First-principles data

the reaction Mo(cyclo[CCHCHCHCH])* → Mo* + cyclo[CCHCHCHCH]* on Si-terminated hexagonal MoSi2(10-11) was studied in rev-vdW-DF2 (remark: DFT didn't follow the whole path), where its r(Mo···C) of the scissile bond in the transition structure equals 2.20 Å, its transition-state imaginary-mode wavenumber with immobile slab atoms, sign dropped equals 56 1/cm, its Bader charge on the adsorbate in the transition state (net) equals -0.63 e and its ΔE_ZPE‡ for the forward reaction equals -0.06 eV.
the reaction Mo(CH2CHCH2)Cp(CO)2* → Mo(CH2CHCH2)(CO)2* + (Cp)* on Mo(321) precovered with 10.8 H per nm² (surface cell area 1.67 nm²) was studied in rev-vdW-DF2 (remark: the barrier may be too high, as the path starts above the reactants' lowest state), where its r(Mo···C) of the scissile bond in the transition structure equals 2.53 Å, its transition-state imaginary-mode wavenumber with immobile slab atoms, sign dropped equals 63 1/cm, its Bader charge on the adsorbate in the transition state (net) equals -2.85 e and its ΔE_ZPE‡ for the forward reaction equals 0.01 eV.